amorphous SiO2 surface bearing 4.1 OH groups per nm², reaction O-H* + MoF6 → O-MoF5* + HF at a full inhibitor layer of acetic acid (bound by AcOH + OH* → C2H3O2* + H2O; 3.4 per nm²), 1.45 nm² slab cell, gas phase at 10 Pa
functional: transition-state theory on rev-vdW-DF2//r2SCAN+rVV10
remark: not checked against measurements; one patch of a glass that a learned potential made; the slab has a lower form; with estimated vibrations
log10 of the site-normalized net reaction rate in s⁻¹ at 250 °C, with competing channels neglected: -19.4
log10 of the site-normalized net reaction rate in s⁻¹ at 400 °C, with competing channels neglected: -15.4
log10 of the site-normalized net reaction rate in s⁻¹ at 550 °C, with competing channels neglected: -12.8